Computed values

PBEsol+D3(BJ) gives SnO (No. 31) (remark: doubtful: it relaxed to a cell whose proportions differ from the given one's by over 8%; without LO-TO splitting) a top optical phonon of 459 cm⁻¹.
PET-MAD-S 1.6 (machine-learned potential) predicts that a two-dimensional crystal of Sc$_{2}$Te$_{3}$ (uniaxial strain of +1% parallel to the shortest primitive vector) (remark: without LO-TO splitting) has a top optical phonon of 248 cm⁻¹.
CHGNet 0.3.0 (machine-learned potential) predicts that B2 MgAg (No. 221) (remark: without LO-TO splitting) has a top optical phonon of 163 cm⁻¹.
LDA predicts that InGaPAs (No. 156) (uniaxial strain ε = -3% along [0001]) (remark: without LO-TO splitting) has a top optical phonon of 365 cm⁻¹.
PBEsol predicts that Ba$_{2}$TiRuO$_{6}$ (No. 225) (remark: without LO-TO splitting) has a top optical phonon of 710 cm⁻¹.
PET-OMat-S (machine-learned potential) predicts that Mg$_{2}$GeSiN$_{4}$ (No. 7) (remark: without LO-TO splitting) has a top optical phonon of 853 cm⁻¹.
EAM (force field) gives CsCl-type MgAu (-3% biaxial strain parallel to (111)) (remark: without LO-TO splitting) a top optical phonon of 296 cm⁻¹.
PBE gives a two-dimensional crystal of WMoSe$_{4}$ (uniaxial ΔL/L$_{0}$ = +2.25% along the in-plane direction orthogonal to a shortest lattice vector) (remark: without LO-TO splitting) a top optical phonon of 329 cm⁻¹.
In the lab, unstrained SnTe (rock salt, Fm-3m) shows a zone-centre TO phonon of 3.2 meV (4 K). SevenNet-0 (machine-learned potential) predicts that beta-SnTe (-1.5% biaxial strain parallel to (001)) (remark: without LO-TO splitting) has a top optical phonon of 39 cm⁻¹.
LDA predicts that NbMnCoAl (F-43m) (-1.5% biaxial strain in the (001) plane, other dimensions held) (remark: without LO-TO splitting) has a top optical phonon of 366 cm⁻¹.
PBE gives rock salt TaC (-1% biaxial strain parallel to (001)) (remark: without LO-TO splitting) a top optical phonon of 571 cm⁻¹.
PBEsol gives NaCuSe (No. 129) (remark: without LO-TO splitting) a top optical phonon of 190 cm⁻¹.